First-principles data

With DD-PBE0 on HSE06 geometries, we obtain for S on P's site next to a vacancy of P in zinc-blende InP (F-43m) (charge +1, spin 1/2, about C1 symmetry, nucleus: In with 4 P at 2.55 to 2.56 Å, 4.23 Å from the atom with the most spin) (remark: this charge is never the stable one) a site spin magnetisation (Voronoi-cell integration) of 0.017 electrons. With DD-PBE0 on HSE06 geometries, we obtain for the tungsten–calcium complex (W$_{Hf}$–Ca$_{Hf}$) in m-hafnium(IV) oxide (charge -1, spin 1/2, about C1 symmetry, nucleus: Hf with 7 O at 2.03 to 2.33 Å, 3.4 Å from the atom with the most spin) a site spin magnetisation (Voronoi-cell integration) of 0.008 electrons.